amorphous HfO2 with 6.7 OH per nm², (cyclopentadienyl)tris(dimethylamido)hafnium adsorbed on a full inhibitor layer of octylphosphonic acid (bound by OctPO3H2 + OH* → PC8H17O3* + H* + H2O; 5.0 per nm²), less one molecule per cell,, 1.19 nm² cell by r²SCAN+rVV10 (remark: one patch of a glass that a learned potential made; the reference layer relaxed to a lower form) => minimum distance between hydrogen atoms of the molecule and hydrogen atoms of the inhibitors 2.19 angstrom, precursor Hf height above the top non-hydrogen atom of the undisturbed layer 0.7 angstrom, q_Bader of the adsorbed molecule 0.02 e
clean TiN(100), reaction [C6H5S]* + MoCl5 → Cl* + [C6H5S]MoCl4* at a full inhibitor layer of benzenethiol (bound by PhSH → C6H5S* + ½ H2; 2.8 per nm²), A = 1.78 nm² per cell by r²SCAN+rVV10 (remark: not checked against measurements) => ΔE_rxn (separated reactants → separated products) 0.33 eV